Relaxed structures from a DFT study of ZrCl4 adsorbed on bare Nb(110)

They can include metastable forms and reference structures, such as a clean host or a free molecule. Learned potentials proposed many of the starting structures, and made any amorphous part.

A slab (Cl4Nb64Zr), relaxed in rev-vdW-DF2 with the first 32 atoms held:
69
Lattice="11.4062 0 0 -3.8021 10.7539 0 0 0 27.9888" pbc="T T F"
Nb 0.951 1.345 4.998
Nb 3.803 1.345 4.998
Nb 6.653 1.345 4.998
Nb 9.505 1.345 4.998
Nb 0 4.032 4.998
Nb 2.852 4.032 4.998
Nb 5.703 4.032 4.998
Nb 8.555 4.032 4.998
Nb -0.951 6.721 4.998
Nb 1.901 6.721 4.998
Nb 4.753 6.721 4.998
Nb 7.604 6.721 4.998
Nb -1.901 9.409 4.998
Nb 0.951 9.409 4.998
Nb 3.803 9.409 4.998
Nb 6.653 9.409 4.998
Nb 0 0 7.326
Nb 2.852 0 7.326
Nb 5.703 0 7.326
Nb 8.555 0 7.326
Nb -0.951 2.688 7.326
Nb 1.901 2.688 7.326
Nb 4.753 2.688 7.326
Nb 7.604 2.688 7.326
Nb -1.901 5.377 7.326
Nb 0.951 5.377 7.326
Nb 3.803 5.377 7.326
Nb 6.653 5.377 7.326
Nb -2.852 8.066 7.326
Nb 0 8.066 7.326
Nb 2.852 8.066 7.326
Nb 5.703 8.066 7.326
Nb 0.981 1.401 9.595
Nb 0.006 4.05 9.639
Nb 7.597 6.704 9.639
Nb 6.623 9.352 9.595
Nb 3.806 1.339 9.704
Nb 6.634 1.349 9.708
Nb 9.445 1.375 9.683
Nb 2.846 4.03 9.661
Nb 5.696 4.028 9.652
Nb 8.538 4.047 9.681
Nb -0.934 6.707 9.681
Nb 1.909 6.725 9.652
Nb 4.758 6.723 9.661
Nb -1.841 9.379 9.683
Nb 0.97 9.404 9.708
Nb 3.798 9.414 9.704
Nb 0 -0.001 11.539
Nb 4.713 2.714 11.877
Nb 10.434 2.741 11.945
Nb 0.983 5.339 11.884
Nb -1.901 5.377 11.89
Nb 3.802 5.377 11.877
Nb 6.62 5.414 11.884
Nb -2.83 8.011 11.945
Nb 2.891 8.039 11.877
Nb 5.703 0 11.962
Nb 1.793 2.656 12.029
Nb 7.51 2.732 11.965
Nb 0.094 8.022 11.965
Nb 5.811 8.098 12.029
Nb 8.486 0.002 12.12
Nb -0.881 10.751 12.12
Zr 0 0.002 13.944
Cl 9.257 1.794 14.016
Cl -1.654 8.96 14.017
Cl 2.16 1.471 14.298
Cl 5.447 9.284 14.298

A slab (Cl4Nb64Zr), relaxed in vdW-DF2 with the first 32 atoms held:
69
Lattice="11.7131 0 0 -3.9044 11.0433 0 0 0 28.742" pbc="T T F"
Nb 0.976 1.381 5.133
Nb 3.905 1.381 5.133
Nb 6.832 1.381 5.133
Nb 9.761 1.381 5.133
Nb 0 4.141 5.133
Nb 2.929 4.141 5.133
Nb 5.856 4.141 5.133
Nb 8.785 4.141 5.133
Nb -0.976 6.902 5.133
Nb 1.952 6.902 5.133
Nb 4.881 6.902 5.133
Nb 7.809 6.902 5.133
Nb -1.952 9.662 5.133
Nb 0.976 9.662 5.133
Nb 3.905 9.662 5.133
Nb 6.832 9.662 5.133
Nb 0 0 7.523
Nb 2.929 0 7.523
Nb 5.856 0 7.523
Nb 8.785 0 7.523
Nb -0.976 2.76 7.523
Nb 1.952 2.76 7.523
Nb 4.881 2.76 7.523
Nb 7.809 2.76 7.523
Nb -1.952 5.521 7.523
Nb 0.976 5.521 7.523
Nb 3.905 5.521 7.523
Nb 6.832 5.521 7.523
Nb -2.929 8.283 7.523
Nb 0 8.283 7.523
Nb 2.929 8.283 7.523
Nb 5.856 8.283 7.523
Nb 0.999 1.444 9.869
Nb 3.906 1.384 9.949
Nb 6.823 1.381 9.922
Nb 9.722 1.401 9.907
Nb -0.014 4.144 9.946
Nb 2.916 4.138 9.923
Nb 8.794 4.149 9.944
Nb 5.87 4.153 9.91
Nb -0.984 6.894 9.945
Nb 1.939 6.891 9.911
Nb 4.894 6.906 9.923
Nb 7.823 6.9 9.946
Nb -1.913 9.642 9.906
Nb 6.809 9.6 9.87
Nb 0.986 9.663 9.922
Nb 3.903 9.659 9.949
Nb 0.002 0 11.896
Nb 5.859 0 12.226
Nb 4.878 2.804 12.153
Nb 7.786 2.771 12.19
Nb 0.997 5.446 12.193
Nb -1.952 5.522 12.241
Nb 3.905 5.523 12.191
Nb 6.812 5.598 12.193
Nb 2.932 8.239 12.154
Nb 0.024 8.274 12.191
Nb 8.72 0.039 12.279
Nb 1.888 2.72 12.335
Nb 5.923 8.324 12.336
Nb -0.91 11.004 12.278
Nb 10.682 2.766 12.434
Nb -2.873 8.279 12.435
Zr 0.002 -0.001 14.51
Cl 2.366 1.226 14.667
Cl 5.447 9.816 14.669
Cl 10.675 2.314 15.05
Cl -2.859 8.729 15.051
